- Ag2Au4In (I4/mmm): r2SCAN meta-GGA EFG tensor eigenvalue Vzz for Au -10.0 ×10²¹ V/m², Au quadrupolar asymmetry parameter ηQ 0.74, abs(CQ) for Au 132 MHz, highest Au NQR frequency 72.0 MHz
- Sr3Fe2IrO9 (P-3m1): r²SCAN+U EFG tensor eigenvalue Vzz for Ir 0.84 ×10²¹ V/m², Ir quadrupolar asymmetry parameter ηQ 0.00, abs(CQ) for Ir 16.5 MHz, highest Ir NQR frequency 8.25 MHz